When the (100) surface plane of barium palladium germanide BaPd4Ge4 in I4/m (d_slab = 8.6 Å) is calculated with MS-PBEl, the work function is 3.88 eV.
When the (110) surface of La4SbSe2S in Imma (6.1 Å film) is calculated with r²SCAN, the work function is 2.81 eV.
When Sb substituting for Te in KTlTe2 in I4/mcm (1 in 16) is calculated with optPBE-vdW, the net spin moment of the cell is 1 μB and the largest spin moment on one atom is 0.263 μB.
We ran r²SCAN+SOC on Ga substituting for Ta in alpha-Ta2C in P-3m1 (5.56% Ga) and found that its density of states within about 0.4 eV of the Fermi level is 0.242 states/eV per atom.
We ran GGA-PBEsol on the (111) surface plane of Pu3Ga intermetallic in Pm-3m (d_slab = 5.1 Å) (remark: not the ground state) and found that its mean distance to the nearest neighbour is 3.047 Å, its distance between the film's outermost nuclei is 2.610 Å and its shortest distance between two atoms is 3.047 Å.
We ran r²SCAN on Sb_Se (next to 2 Mn) in cesium gadolinium manganese selenide CsGdMnSe3 in Cmcm (1/18 substitution) (remark: not the ground state) and found that its net spin moment of the cell is 71 μB and its largest spin moment on one atom is 7.071 μB.
When WNa3O3F3 in R3 is calculated with DFT-LDA, the calculated band gap is 4.45 eV.
When the (100) surface plane of MnBaPF in P4/nmm (d_slab = 7.9 Å) is calculated with mBEEF, the work function is 3.00 eV.